Calculated properties

gas-phase reaction AlH2(hmds) → AlH2 + hmds, hmds: bis(trimethylsilyl)amido by a collision-limit estimate on r2SCAN-D4//PBE0-D3(BJ) (remark: not checked against measurements) → log10 of an upper bound on the high-pressure rate constant in s⁻¹ (200 °C) -28.6, log10 of an upper bound on the high-pressure rate constant in s⁻¹ (300 °C) -20.3, log10 of an upper bound on the high-pressure rate constant in s⁻¹ (400 °C) -14.4
a-TiO₂ slab with 4.1 surface OH per nm², TiCl4 adsorbed on a full inhibitor layer of aniline (bound by aniline + OH* → C6H6N* + H2O; 2.7 per nm²), less one molecule per cell,, 10 Pa gas pressure, 1.46 nm² cell by transition-state theory on HSE06-D3(BJ)//r2SCAN+rVV10 (remark: not checked against measurements; one patch of a glass that a learned potential made; with estimated vibrations) → log10 of the equilibrium fractional coverage by the intact molecule, ignoring reactions (250 °C) 0.0
CoHCl₂⁻(g) → CoCl₂⁻(g) + H(g) by ωB97M-V//ωB97X-D3(BJ) (remark: not checked against measurements) → dissociation energy at 0 K 1.95 eV
clean Mo(110), N atom (bonded to 2 C and Zr) of intact adsorbed Zr(NMe2)4, adsorbed at a surface density of 0.89 × 10¹⁴ per cm² by r2SCAN+rVV10 → shortest bond length N-C 1.44 Å, longest bond length N-C 1.45 Å, bond length N-Zr 2.09 Å, height above the adsorbate-free surface's top heavy atom 4.8 Å
monoclinic HfO2 [P21/c], Al on Hf's site next to interstitial F, charge -1, spin 1/2, about C1 symmetry, nucleus: Hf with 7 O at 2.06 to 2.36 Å and 1 F at 2.20 Å, 2.24 Å from the atom with the most spin by HSE (remark: this charge is never the stable one; the isotropic part lacks core polarization) → principal ¹⁷⁷Hf hyperfine value (smallest in size) -10.2 MHz, principal ¹⁷⁷Hf hyperfine value (middle in size) -11.5 MHz, principal ¹⁷⁷Hf hyperfine value (largest in size) -12.3 MHz
amorphous In-Ga-Zn oxide (In:Ga:Zn = 2:2:1), In atom (bonded to 4 O at 2.01 to 2.10 Å), defect-free, quenched sample 2 by HSE06 on r2SCAN geometries (remark: such values missed their lab check, which had only other elements; a learned potential made the glass) → quadrupole coupling C_Q of ¹¹⁵In 253 MHz
antipolar orthorhombic Pbca ZrO₂ with a strontium cation fraction of 3.12% and a compensating oxygen-vacancy concentration of 1.56% of O sites, +3% biaxial strain relative to the polar phase's (111) plane, lowest-energy orientation for this phase, one Zr₃₁SrO₆₃ SQS cell by LDA (remark: not checked against measurements) → energy relative to the polar Pca21 film 4.8 meV per formula unit
Ru self-diffusion along the Σ7 (0001) twist grain boundary in hcp Ru by GGA-PBEsol (remark: the same calculation in r2SCAN missed its lab check) → migration barrier of the Ru vacancy (along [3-1-20]) 1.66 eV, migration barrier of the Ru vacancy (along [-15-40]) 1.66 eV, migration barrier of the Ru self-interstitial (along [3-1-20]) 0.44 eV, migration barrier of the Ru self-interstitial (along [-15-40]) 0.44 eV
protolytic equilibrium [CoF₃(H₂O)₃] ⇌ [CoF₃(OH)(H₂O)₂]⁻ + H⁺ in aqueous medium by r2SCAN-D4/SMD//B3LYP-D4 with no outer waters and a literature proton hydration energy (remark: the same calculation in ωB97M-V/SMD missed its lab check; the method's mean absolute error on like measurements is 4.0 log units; a species may have a lower form) → pKa at 25 °C 6.7
amorphous InGaZnO₄, O atom (bonded to 2 In and 1 Zn; 3.99 Å from the defect) at an O vacancy (charge +2; the missing O was bonded to 3 In and 1 Zn; nearest metals In at 2.2 Å, In at 2.4 Å, Zn at 2.5 Å, In at 2.5 Å and Zn at 3.1 Å) by r²SCAN (remark: not checked against measurements; a learned potential made the glass; without the cell's charged background, about 0.2 eV higher per unit of positive charge; with the core hole its sign may differ) → initial-state O 1s binding-energy shift (relative to its element's mean in the defect-free film) -0.45 eV, initial-state O 1s binding-energy shift (relative to the same atom without the defect) 0.17 eV
aqueous cleavage of the B-O bond of B(OH)2-OSi(OH)3 (a cluster model of borosilicate glass) by HF2⁻ with NH4⁺, microsolvated by 3 additional H2O, c(preassociated etchant) = 1 mol/L, associative path by ωB97M-V/SMD//B3LYP-D4 (remark: this method missed its lab check; the change with temperature is unreliable) → Gibbs energy barrier at 80 °C (largest rise from the reactants or any minimum reached first) 51.8 kJ/mol, log10 of the Eyring rate per bond in s⁻¹ (80 °C, 1 mol/L of preassociated etchant) 5.2
cubic GaSb, F replacing Sb (F_Sb), charge state 0, off-center F resembling a vacancy-interstitial pair, defect density 1e20 cm⁻³ by PBEsol (partly with r2SCAN force constants) + T-matrix and Boltzmann transport (remark: the same calculation in r2SCAN missed its lab check; from a small supercell, whose images affect the defect strongly; the host's gap nearly or wholly closes in this functional; sensitive to a small gap between the defect's levels) → lattice thermal conductivity at 300 K (with only the defect's mass change) 22.8 W/(m K), lattice thermal conductivity at 300 K (with only the defect's force-constant change) 9.35 W/(m K)
TiSi₂ [No. 70], unsupported (111) film with a thickness of 1.24 nm, made, 20-atomic-layer slab, Si termination on both sides, each truncated 0.28 Å above the underlying Si layer, axes chosen so that a < b < c by r²SCAN (remark: this method missed its lab check on elements' work functions; partly reconstructed from the ideal cut) → work function 5.02 eV
supported Mg_4 cluster on bare TiN(111), Ti-terminated, before reaction with the surface by GGA-PBEsol (remark: the same calculation in r2SCAN+rVV10 missed its lab check; the slab's magnetism may be an artefact) → energy of the heaped or upright form less the flat-lying form 1.46 eV
4H-SiC, F–vacancy complex (F_C–V_Si), 4H polytype, charge -2, spin 1/2, on the hexagonal site of Si and the quasi-cubic site of C, about C1 symmetry, nucleus: Si with 4 C at 1.83 to 1.91 Å, 1.83 Å from the atom with the most spin by PBEsol on HSE06 geometries → net spin on the atom (in its Voronoi cell) 0.009 electrons
amorphous InGaZnO_x (In/Ga/Zn molar ratio 1/3/6), O atom (bonded to 1 In, 1 Ga and 2 Zn; 2.66 Å from the defect) at an O vacancy holding two H (charge 0; as two H on metals; the missing O was bonded to 1 Ga and 3 Zn; nearest metals Ga at 1.9 Å, Zn at 2.0 Å, Zn at 2.0 Å, Zn at 2.3 Å and Ga at 3.4 Å) by HSE06 on r2SCAN geometries (remark: such values missed their lab check; a learned potential made the glass) → quadrupole coupling C_Q of ¹⁷O 3.77 MHz
alpha-quartz SiO₂ [No. 154], P–O complex (P_Si–Oᵢ), charge 0, spin 1/2, about C2 symmetry, nucleus: Si with 4 O at 1.61 to 1.62 Å, 3.2 Å from the atom with the most spin, mean of 2 alike by DD-PBE0 on HSE06 geometries → net spin on the atom (in its Voronoi cell) -0.001 electrons
wurtzite-type AlN with magnesium substituted on 8.33% and hafnium on 8.33% of the cation sites, (0001) layer biaxially strained by -1%, one quasi-random Al₄₀Mg₄Hf₄N₄₈ structure, one polar domain by r²SCAN (remark: not checked against measurements) → elastic constant C11 372 GPa, elastic constant C12 151 GPa, elastic constant C13 116 GPa, elastic constant C33 332 GPa, elastic constant C44 105 GPa
wurtzite Al₀.₆₇Sc₀.₃₃N in which Mg replaces 2.08% of the cations and O replaces 2.08% of the anions, fully relaxed, one Al₃₁Sc₁₆MgN₄₇O SQS, uniform switching through the layered hexagonal (P6_3/mmc) structure by HSE06 on r2SCAN+rVV10 geometries → calculated band gap (at the transition state) 3.02 eV
unsaturated Ga bond with As_2O back-bonds near the interface of Al₂O₃ on cation-terminated In₀.₅Ga₀.₅As(001), 0.5 Å into the In0.5Ga0.5As from interface 2, the lower cation-terminated (001) face of In0.5Ga0.5As against Al2O3, total charge 0, reaction: Ga-H → H in one of that atom's back bonds by r2SCAN + transition-state theory with a kT/h prefactor (remark: one path at one site in one model; the bonds that change differ from those named; not checked against measurements) → log10 of the zero-point-corrected forward rate per second (at 125 °C) -6.5, log10 of the zero-point-corrected forward rate per second (at 400 °C) 1.7, log10 of the zero-point-corrected reverse rate per second (at 125 °C) 2.2, log10 of the zero-point-corrected reverse rate per second (at 400 °C) 6.8
Al₂O₃/Al₀.₂₅Ga₀.₇₅N(0001), Al atom (bonded to 1 F at 1.69 Å, 2 O at 1.74 to 1.81 Å and 1 N at 1.82 Å; bonded to the added F; 0.7 Å into the amorphous Al2O3 from the interface at the N face (000-1) of Al0.25Ga0.75N) at an O vacancy with added 2 F (charge 0; 1.2 Å into the amorphous Al2O3 from the interface at the N face (000-1) of Al0.25Ga0.75N) in a stack by PBEsol ΔSCF on HSE06 geometries (remark: atoms' shifts narrowly missed their lab check; one small model of the interface; the glass has partly ordered; the frozen core made Al's shifts 12% off in test molecules) → core-level Al 2p binding-energy shift (relative to the same atom without the defect) 0.35 eV, initial-state part of the Al 2p shift (relative to the same atom without the defect) 0.28 eV, final-state (screening) part of the Al 2p shift (relative to the same atom without the defect) 0.07 eV
β-Si3N4(0001) with 6.0 NH2 and 6.0 NH per nm², reaction N-SiH2I* + NH2 → N-SiH2(NH2)* + I (ligand's substitution by a radical; following N-H* + SiH2I2 → N-SiH2I* + HI; the grafted Si is bonded to one NH of the surface), 1.50 nm² cell by HSE06-D3(BJ)//r2SCAN+rVV10 with a CCSD(T) cluster correction (remark: not checked against measurements; its electronic state is in doubt) → reaction energy (from the separated reactants to the adsorbed products, before desorption) -1.28 eV, desorption energy of the gaseous product 0.27 eV
O vacancy decorated with H and F near the interface of amorphous HfO₂ on amorphous In₂O₃, 0.0 Å from interface 1 on the amorphous HfO₂ side by HISS (remark: one site in one model; a lower structure may be missing; not checked against measurements) → binding energy (positive if bound) relative to a free H atom and a free F atom (charge +2 before and after) 8.92 eV, binding energy (positive if bound) relative to a free H atom and a free F atom (Fermi level at the VBM of amorphous In2O3) 8.92 eV, binding energy (positive if bound) relative to a free H atom and a free F atom (Fermi level at mid-gap of amorphous In2O3) 8.92 eV, binding energy (positive if bound) relative to a free H atom and a free F atom (Fermi level at the CBM of amorphous In2O3) 8.92 eV
defect of charge +2 consisting of holes self-trapped as a peroxide in an amorphous oxide of indium, gallium and zinc in the atomic ratio 1:1:2, within a few Å of a VBM O site, initial bond lengths: O–Ga 1.84 Å, O–Zn 1.91 and 1.97 Å by DD-PBE0 (remark: a learned potential made the glass; not checked against measurements, and a related check on crystals missed; a single hole may be bound too weakly; one site in one model) → effective correlation energy U -0.84 eV